DFT results

| compound | symmetry | theory | result |
|---|---|---|---|
| RuRh2Pt2 | Immm, #71 | DFT-r2SCAN | nearest-neighbour Rh–Rh distance 2.60 Å; shortest Ru–Rh distance 2.69 Å; shortest Ru–Pt distance 2.70 Å |
| Ba3Mg2Ag4Zn2 | P-3m1, #164 | DFT-r2SCAN | shortest Ag–Zn distance 2.71 Å; shortest Mg–Ag distance 2.75 Å; shortest Ba–Ag distance 3.44 Å |